Simulation summary

non-crystalline Te₀.₆₃Ge₀.₃₇ / a learned potential / density 5.353 g/cm³ / number density 30.052 atoms/nm³ / mean coordination 2.878
non-crystalline Zn₀.₆₁Ga₀.₂₃Ge₀.₀₈Si₀.₀₈O₁.₂₈ / r2SCAN+rVV10 (remark: a learned potential made the glass) / density 5.043 g/cm³ / Young's modulus 86.309 GPa / mean coordination of the cations 4.275 / mean bond length 1.919 Å / formation energy -1.847 eV/atom
amorphous Co56B35Si9 / DFT-r2SCAN (remark: a learned potential made the glass) / density 7.362 g/cm³ / mean coordination 11.38 / mean bond length 2.308 Å / formation energy -0.084 eV/atom
a-Co₀.₅₉Zr₀.₂Fe₀.₁₅B₀.₀₆ / DFT-r2SCAN (remark: a learned potential made the glass) / density 7.94 g/cm³
amorphous Sb19Ge18Se53.5Te9.4 / a learned potential / density 4.698 g/cm³ / number density 31.241 atoms/nm³ / mean coordination 2.635
amorphous Fe64B25Si11 / DFT-r2SCAN (remark: a learned potential made the glass) / density 6.807 g/cm³ / mean coordination 11.785 / mean bond length 2.423 Å / formation energy -0.050 eV/atom
amorphous Zr52Cu48 / DFT-r2SCAN (remark: a learned potential made the glass) / density 7.345 g/cm³ / mean coordination 12.09 / mean bond length 2.916 Å / formation energy -0.046 eV/atom
non-crystalline Te₀.₃₅Sb₀.₃₃Se₀.₃₂ / r2SCAN+rVV10 (remark: a learned potential made the glass) / density 5.580 g/cm³ / Young's modulus 20.550 GPa / mean coordination 2.637 / mean bond length 2.774 Å / formation energy -0.080 eV/atom